| crystal | space group | case | method | result |
|---|---|---|---|---|
| LuAsO4 | I41/amd | neutral As vacancy, 48-atom cell | r2SCAN+rVV10 | calculated largest gap near E_F 2.035 eV; calculated HOMO-LUMO energy gap ΔE_HL 1.024 eV |
| orthorhombic MgCO3 | Pnma | (110) facet, film thickness 9.4 Å | HSE | electron affinity (EA) 2.09 eV |